DFT results

HfCrAl4(001) surface in Pmma, no. 51, 13.1 Å thick layer / HSE / electron work function: 4.16 eV
FeCo3Ni2(11-20) surface in P3m1, no. 156, 6.1 Å thick layer / HSE / electron work function: 4.23 eV
Y2GeAs(001) surface in Cmcm, no. 63, 6.0 Å thick layer / GGA-PBEsol / electron work function: 3.32 eV
Sc2Co2Zn(100) surface in Immm, no. 71, 5.9 Å thick layer / rev-vdW-DF2 / electron work function: 4.17 eV
ordered HfS1.75Se0.25, neutral vacancy on the Hf sublattice (V_Hf) (site 2 of 4) in a sheet, cell size N_atoms = 36 / SCAN+rVV10 (remark: doubtful) / electron work function: 6.60 eV
zirconium nitride chloride, N-site C (C_N) in a sheet, substituted fraction x = 1/8 / GGA-PBEsol (remark: doubtful) / electron work function: 6.67 eV
Hf2Sn3Se10 in C2/m, sheet, 2 layers / optB88-vdW / electron work function: 6.12 eV
Si2C in I41/amd, (110) surface, 6.9 Å film / DFT-LDA / electron work function: 5.02 eV
Zr2Nb2CN3(11-20) surface in R3m, no. 160, 6.4 Å thick layer / HSE / electron work function: 3.08 eV
FePd2Zn(110) surface in P4/mmm, no. 123, 5.9 Å thick layer / HSE12s / electron work function: 4.38 eV
Hf2Ni in I4/mcm, (101) surface, 10.0 Å film / DFT-LDA / electron work function: 3.90 eV
WRh2(001) surface in I41/amd, no. 141, 17.2 Å thick layer / HSE / electron work function: 4.99 eV
ZrAg4(001) surface in Immm, no. 71, 14.5 Å thick layer / HISS / electron work function: 3.36 eV
Mg4ZnSn3 in P4/mmm, (110) surface, 9.1 Å film / HSE / electron work function: 3.74 eV
Ca4S3 in R-3m, (10-11) surface, 3.4 Å film / DFT-LDA / electron work function: 2.77 eV
Y3Te2Se(100) surface in I4/mmm, no. 139, 8.4 Å thick layer / r2SCAN+SOC / electron work function: 3.12 eV